First-principles data

Task: estimate the LDA result for B31 NiSi (+1.2% (001) biaxial strain).
Answer: DOS within ~0.2 eV of EF 0.245 states/eV per atom, E_strain 3.184 meV atom⁻¹ and average in-plane stress (tensile positive) 3.623 GPa

Q: What does r2SCAN give for Pb3Ge5 (P3m1)?
A: The DOS within ~0.2 eV of EF is 0.286 states/eV per atom.

Task: estimate the r2SCAN result for HfVCN (R3m) (-1.5% (0001) biaxial strain).
Answer: DOS within ~0.2 eV of EF 0.411 states/eV per atom, average band velocity magnitude at EF 4.253 10⁵ m/s, E_strain 8.951 meV atom⁻¹ and average in-plane stress (tensile positive) -9.266 GPa

Q: What does r2SCAN give for In2Cu (P-3m1)?
A: The DOS within ~0.2 eV of EF is 0.324 states/eV per atom and the average band velocity magnitude at EF is 11.47 10⁵ m/s.

Q: What does r2SCAN+D3(BJ) give for In2Ga2Sr (Imm2) (-2.4% (010) biaxial strain, out-of-plane dimension fixed)?
A: The DOS within ~0.2 eV of EF is 0.263 states/eV per atom.

Task: estimate the PBEsol result for ZnPtGe2 (Pnnm).
Answer: DOS within ~0.2 eV of EF 0.334 states/eV per atom

Task: estimate the SCAN result for HFeS2 (Cmcm) (at p = 9 GPa) (remark: doubtful).
Answer: DOS within ~0.2 eV of EF 0.597 states/eV per atom

Task: estimate the r2SCAN result for ZnLa (Pm-3m) (in the YZn lattice).
Answer: DOS within ~0.2 eV of EF 0.865 states/eV per atom and average band velocity magnitude at EF 5.087 10⁵ m/s

Task: estimate the PBEsol result for YRe2SiC (Cmcm).
Answer: DOS within ~0.2 eV of EF 0.443 states/eV per atom

Q: What does r2SCAN give for PbMgLi2 (Fm-3m)?
A: The DOS within ~0.2 eV of EF is 0.223 states/eV per atom and the average band velocity magnitude at EF is 8.780 10⁵ m/s.

Q: What does WC give for AuPt3 (Pm-3m) (in the Ni3Au lattice)?
A: The DOS within ~0.2 eV of EF is 0.784 states/eV per atom and the average band velocity magnitude at EF is 5.180 10⁵ m/s.

Task: estimate the r2SCAN result for Re2CoGa (Fm-3m) (on the lattice of Fe2CoGa).
Answer: DOS within ~0.2 eV of EF 1.032 states/eV per atom, average band velocity magnitude at EF 2.887 10⁵ m/s, spin polarization around the Fermi energy -54.09 % and largest local magnetic moment (spin contribution) 0.980 μB

Task: estimate the rSCAN result for AlTi3C (Pm-3m).
Answer: DOS within ~0.2 eV of EF 0.569 states/eV per atom

Task: estimate the PBE result for ordered Nb0.25Ta0.75Si (Pmm2).
Answer: DOS within ~0.2 eV of EF 0.367 states/eV per atom

Task: estimate the LDA result for AlInPI (P4mm) (in the InGaPI lattice).
Answer: DOS within ~0.2 eV of EF 0.325 states/eV per atom and average band velocity magnitude at EF 6.395 10⁵ m/s

Q: What does PBE give for FeMoSi2 (P21) (+4.5% shear strain between [010] and [100])?
A: The DOS within ~0.2 eV of EF is 0.759 states/eV per atom, the spin polarization around the Fermi energy is -0.50 % and the largest local magnetic moment (spin contribution) is 0.655 μB.